Simulation summary

compound  system  method  remark  lower limit of log10 of the uptake rate on TiN(100) over that on SiO2 (250 °C)  lower limit of log10 of the uptake rate on TiN(100) over that on SiO2 (350 °C)  upper limit of log10 of the uptake rate on TiN(100) over that on SiO2 (250 °C)  upper limit of log10 of the uptake rate on TiN(100) over that on SiO2 (350 °C)
bare TiN(100) versus amorphous SiO2 with 4.1 OH per nm²  initial uptake of (1-ethyl-1,4-cyclohexadiene)(ethylbenzene)ruthenium after the inhibitor aniline (100 Pa; a full layer wherever it stays), precursor at 10 Pa  transition-state theory on optB88-vdW//r2SCAN+rVV10 (no better than guessing on published processes)  r2SCAN+rVV10 missed its lab check on sticking probabilities; first steps on ideal surfaces, not a film's selectivity; one patch of a glass that a learned potential made; the limits are for a further step that takes 1 s or no time; the reference surface relaxed to a lower form; the slab has a lower form; this approach missed its lab check on selectivity; uptake on SiO2 is rough; uptake on TiN(100) is rough  -56.8  -48.5  -52.2  -42.6